DFT results

Task: estimate the HSE06 on r2SCAN geometries result for an O atom (bonded to 2 Ga and 1 Zn; 2.90 Å from the defect) at an O vacancy holding one H (charge +1; as H on metal; the missing O was bonded to 2 Ga and 1 Zn; nearest metals Ga at 1.8 Å, Ga at 2.7 Å, Zn at 3.0 Å, Zn at 3.5 Å and Ga at 3.6 Å) in amorphous oxide of Ga and Zn in the atomic ratio 1:1 (remark: such values missed their lab check; a learned potential made the glass).
Answer: oxygen-17 quadrupolar coupling C_Q 5.75 MHz

Q: What does HSE06 on r2SCAN geometries give for an O atom (bonded to 2 Ga and 2 Zn; 3.10 Å from the defect) at interstitial H (charge -1; as a hydroxyl; nearest metals Zn at 2.5 Å, Zn at 2.6 Å, Ga at 2.7 Å, Zn at 2.7 Å and Ga at 2.7 Å) in amorphous oxide of Ga and Zn in the atomic ratio 1:2 (remark: such values missed their lab check; a learned potential made the glass; metals trap two of the electrons, and in HSE06 such forms are almost never as stable as charge +1; includes a lasting rearrangement of the glass)?
A: The oxygen-17 quadrupolar coupling C_Q is 4.21 MHz.

Task: estimate the r2SCAN meta-GGA result for an O atom (bonded to 1 Ga and 3 Zn; 3.56 Å from the defect) at interstitial H (charge +1; as a hydroxyl; nearest metals Zn at 2.3 Å, Zn at 2.3 Å, Zn at 2.5 Å, Zn at 2.6 Å and Zn at 2.6 Å) in amorphous oxide of Ga and Zn in the atomic ratio 1:5 (remark: such values missed their lab check; a learned potential made the glass; the sign means little, as η is near 1).
Answer: oxygen-17 quadrupolar coupling C_Q -2.47 MHz and quadrupolar asymmetry parameter η$_{Q}$ 0.97

Q: What does LAK on r2SCAN geometries give for an O atom (bonded to 4 In; 2.96 Å from the defect) at interstitial H (charge +1; as a hydroxyl; nearest metals In at 2.5 Å, Ga at 2.6 Å, Zn at 2.6 Å, In at 2.6 Å and In at 2.7 Å) in non-crystalline In–Ga–Zn oxide with [In]:[Ga]:[Zn] = 3:1:1 (remark: such values missed their lab check; a learned potential made the glass)?
A: The oxygen-17 quadrupolar coupling C_Q is 2.37 MHz.

Q: What does r2SCAN meta-GGA give for an O atom (of a hydroxyl; neighbours Ga at 1.88 Å (which has 4 O), In at 2.10 Å (6 O); H at 0.974 Å; 0.97 Å from the defect) at interstitial H (charge -1; as a hydroxyl; nearest metals Ga at 2.5 Å, Ga at 2.6 Å, In at 2.8 Å, Ga at 2.8 Å and Ga at 3.6 Å) in non-crystalline In–Ga–Zn oxide with [In]:[Ga]:[Zn] = 1:4:1 (remark: such values missed their lab check; a learned potential made the glass; metals trap two of the electrons, and in HSE06 such forms are almost never as stable as charge +1; the sign means little, as η is near 1)?
A: The oxygen-17 quadrupolar coupling C_Q is 6.66 MHz and the quadrupolar asymmetry parameter η$_{Q}$ is 0.94.

Q: What does LAK on r2SCAN geometries give for an O atom (bonded to 1 In and 3 Zn at 2.03 to 2.21 Å) in non-crystalline In–Ga–Zn oxide with [In]:[Ga]:[Zn] = 2:1:3 (melt-quench model no. 5, without defects) (remark: such values missed their lab check; a learned potential made the glass)?
A: The oxygen-17 quadrupolar coupling C_Q is -2.89 MHz.

Task: estimate the HSE06 on r2SCAN geometries result for an O atom (bonded to 2 In and 2 Ga; 3.64 Å from the defect) at interstitial H (charge +1; as a hydroxyl; nearest metals In at 2.5 Å, In at 2.6 Å, In at 2.8 Å, In at 2.9 Å and Ga at 3.1 Å) in non-crystalline In–Ga–Zn oxide with [In]:[Ga]:[Zn] = 2:3:1 (remark: such values missed their lab check; a learned potential made the glass).
Answer: oxygen-17 quadrupolar coupling C_Q 2.19 MHz

Q: What does r2SCAN meta-GGA give for an O atom (bonded to 2 In and 2 Zn; 3.69 Å from the defect) at an O vacancy (charge 0; the missing O was bonded to 2 In and 2 Zn; nearest metals Zn at 1.6 Å, Zn at 1.7 Å, In at 2.0 Å, In at 2.3 Å and Ga at 3.3 Å) in non-crystalline In–Ga–Zn oxide with [In]:[Ga]:[Zn] = 5:1:3 (remark: such values missed their lab check; a learned potential made the glass; the structure isn't a minimum in HSE06; the sign means little, as η is near 1)?
A: The oxygen-17 quadrupolar coupling C_Q is -1.16 MHz and the quadrupolar asymmetry parameter η$_{Q}$ is 0.96.

Q: What does HSE06 on r2SCAN geometries give for an O atom (bonded to 1 In and 3 Zn; 2.63 Å from the defect) at an O vacancy holding one H (charge -1; as H on metal; the missing O was bonded to 1 In and 3 Zn; nearest metals Zn at 1.9 Å, Zn at 2.1 Å, In at 2.3 Å, Zn at 2.4 Å and Zn at 2.8 Å) in amorphous oxide of In and Zn in the atomic ratio 1:2 (remark: such values missed their lab check; a learned potential made the glass; it may ionize in a larger cell; metals trap two of the electrons, and in HSE06 such forms are almost never as stable as charge +1; the sign means little, as η is near 1)?
A: The oxygen-17 quadrupolar coupling C_Q is -1.82 MHz.

Task: estimate the r2SCAN with semicore states result for an O atom (bonded to 3 In and 1 Ga at 1.87 to 2.38 Å) in amorphous oxide of In and Ga in the atomic ratio 3:1 (melt-quench model no. 5, without defects) (remark: such values missed their lab check; a learned potential made the glass).
Answer: oxygen-17 quadrupolar coupling C_Q 2.56 MHz

Q: What does HSE06 on r2SCAN geometries give for an O atom (bonded to 1 Ga and 2 Zn; 3.40 Å from the defect) at interstitial H (charge +1; as a hydroxyl; nearest metals Zn at 2.4 Å, Zn at 2.5 Å, Zn at 2.5 Å, Zn at 2.7 Å and In at 3.2 Å) in amorphous In-Ga-Zn oxide (In:Ga:Zn = 1:1:4) (remark: such values missed their lab check; a learned potential made the glass; the sign means little, as η is near 1)?
A: The oxygen-17 quadrupolar coupling C_Q is 5.91 MHz.

Task: estimate the LAK on r2SCAN geometries result for an O atom (bonded to 2 Ga and 2 Zn at 1.83 to 2.22 Å) in amorphous Ga-Zn oxide (Ga:Zn = 5:1) (defect-free, quenched sample 3) (remark: such values missed their lab check; a learned potential made the glass; the sign means little, as η is near 1).
Answer: oxygen-17 quadrupolar coupling C_Q -3.15 MHz